Within ωB97M(2)//PBE0-D3(BJ), the gas-phase reaction GaMe2(OiPr) + NH3 → GaMe2(NH2) + iPrOH (remark: not checked against measurements) is found to have a ΔrH(298 K) of 24.3 kJ mol⁻¹.
a rutile cell of 16 TiO₂ formula units in which 1 Al and 1 V occupy Ti sites (lowest arrangement found, stress-free, space group Cm, the ideal rutile cell's axes a ≤ b) was studied in PBEsol (remark: not checked against measurements; undoped rutile TiO2 comes out much too soft; includes local shifts around the defects), where its average a-axis polar displacement of titanium atoms equals 0.008 Å, its average Ti polar off-centering along b equals 0.008 Å and its average polar shift of Ti in the c direction equals 0.033 Å.
Within r2SCAN+rVV10, the reaction [C5H13O2Si]* + Ru(tmm)(CO)3 → [C5H13O2Si]Ru(tmm)(CO)2* + CO (Ru(tmm)(CO)3 = tricarbonyl(trimethylenemethane)ruthenium) at a full inhibitor layer of trimethoxy(propyl)silane (bound by Si(nPr)(OMe)3 + H* → SiC5H13O2* + CH4O; 2.5 per nm²) on non-crystalline HfO₂ with 6.7 surface OH groups per square nanometer (1.19 nm² cell) (remark: one patch of a glass that a learned potential made) is found to have a r‡(Ru–O) for the reacting atoms of 2.74 Å and a r‡(Ru–C) for the reacting atoms of 2.77 Å.
The reaction Si-O + H2O → Si-OH + H-O of one molecule with one Si-O bond in a-SiOₓ (x = 1.75, Si₄₀O₇₀ model) (at one 1.64 Å bond picked for a low transition state and for a low product, with the attacked Si bonded to 3 O and 1 Si, and the leaving O to 2 Si at an angle of 139° to the bond) was studied in r2SCAN+rVV10 (remark: this method missed its lab check on reaction energies; the glass is a bond-switching model), where its Gibbs free energy of reaction at 25 °C with each gas at 1 bar equals -0.17 eV, its Gibbs free energy of reaction at 400 °C with each gas at 1 bar equals 0.43 eV and its Gibbs free energy of reaction at 900 °C with each gas at 1 bar equals 1.19 eV.
Within ωB97M-V/C-PCM//B3LYP-D4, cleavage of the Si–O bond in Si(CH₃)₂(OH)-OSi(OH)₃, a molecular model of low-k organosilicate glass, by the HF₂⁻ ion in water (3 further explicit waters, etchant at 1 mol/L, direct path with no adduct) (remark: this method missed its lab check) is found to have a relative Gibbs energy of the pre-reactive complex (25 °C, separated reactants as zero) of -2.7 kJ mol⁻¹, an activation free energy with respect to the isolated reactants at 25 °C (Si–O scission with Si–F formation and H transfer) of 82.8 kJ mol⁻¹ and a relative Gibbs energy of the post-reaction complex (25 °C, separated reactants as zero) of 7.3 kJ mol⁻¹.
Within r2SCAN+rVV10//rev-vdW-DF2, cyclo[CH2CH2CH2CH2CH2] adsorbed on Mo/N-terminated β-Mo2N(001) (remark: the same calculation in rev-vdW-DF2 missed its lab check) is found to have an adsorption energy (negative values indicate binding) of -0.76 eV and a formation energy relative to CH₄(g) and H₂(g) of 3.17 eV.
Within HSE06 + transition-state theory with r2SCAN prefactors, an O vacancy holding one H in amorphous In-Ga-Zn oxide (In:Ga:Zn = 1:3:6) (mean over sites) (remark: a learned potential made the glass; not checked against measurements) is found to have a log10 of the hop rate (s⁻¹) for the lowest-barrier H jump between metal atoms, charge state +1, 100 °C of -7.0, a log10 of the hop rate (s⁻¹) for the lowest-barrier H jump between metal atoms, charge state +1, 250 °C of -1.3 and a log10 of the hop rate (s⁻¹) for the lowest-barrier H jump between metal atoms, charge state +1, 400 °C of 1.9.
ScSi [#63] (0.2 at.% excess Si) was studied in PBEsol + transition-state theory with r2SCAN vibrations (remark: the same calculation in r2SCAN missed its lab check on diffusion in compounds; a lower path may exist), where its activation energy for net-transport (non-tracer) diffusion of whole formula units along the b axis at 300 °C equals 3.67 eV, its base-10 logarithm of the formula-unit diffusion coefficient for net, non-tracer transport along [010], in cm²/s, at 100 °C equals -50.6, its base-10 logarithm of the formula-unit diffusion coefficient for net, non-tracer transport along [010], in cm²/s, at 300 °C equals -33.4 and its base-10 logarithm of the formula-unit diffusion coefficient for net, non-tracer transport along [010], in cm²/s, at 400 °C equals -28.6.
Within PBE0-D3(BJ)//ωB97X-D3(BJ), the gas-phase dissociative electron attachment e⁻ + InMe2(OSiMe3) → InMe2⁻ + OSiMe3 (remark: not checked against measurements) is found to have a thermochemical threshold at 0 K of 2.87 eV.
Within r2SCAN+rVV10, wurtzite AlN with Ca on 8.33% of the cation sites and Ti on 8.33% of the cation sites ((0001) film at -3% biaxial strain, one quasi-random Al40Ca4Ti4N48 cell, single domain) is found to have a clamped-ion piezoelectric coefficient e33 of -0.65 C m⁻², an internal-strain part of the piezoelectric stress constant e33 of 1.69 C m⁻² and a clamped-ion elastic stiffness C33 of 475 GPa.
the formation of [Cu(NO₂)(H₂O)₃] from [Cu(H₂O)₄]⁺ and NO₂⁻ in aqueous solution with loss of H₂O (ligand, in any protonation state: nitrite) was studied in r2SCAN-D4/SMD//B3LYP-D4 with no outer waters (remark: the same calculation in ωB97M-V/SMD missed its lab check; the method's mean absolute error on like measurements is 8.8 log units), where its log10 of the complex formation constant at 25 °C equals 10.1.
An O atom (bonded to 2 In and 1 Zn at 1.95 to 2.09 Å) in low-density amorphous InGaZnO₄ (4.75 g/cm³) (defect-free, quenched sample 4) was studied in LAK on r2SCAN geometries (remark: such values missed their lab check; a learned potential made the glass), where its ¹⁷O quadrupole coupling C_Q (eQV_zz/h) equals 5.05 MHz.